First-principles data

Pt2Si (I4/mmm) by RPA on RPBE's orbitals, for r2SCAN+rVV10's lowest face => RPA surface energy 1.67 J/m²
LiCoAs (#129) by RPA on RPBE's orbitals, for r2SCAN+rVV10's lowest face => RPA surface energy 0.55 J/m²
CoPtO2 (R-3m) by RPA on RPBE's orbitals, for r2SCAN's lowest face => RPA surface energy 1.63 J/m²
LiPdBi (#216) by RPA on RPBE's orbitals, for r2SCAN's lowest face => RPA surface energy 0.75 J/m²
LaNi2Ga3 (P6/mmm) by RPA on RPBE's orbitals, for r2SCAN's lowest face => RPA surface energy 1.36 J/m²
zinc-blende GaAs (F-43m) by RPA on RPBE's orbitals, for r2SCAN's lowest face => RPA surface energy 0.86 J/m²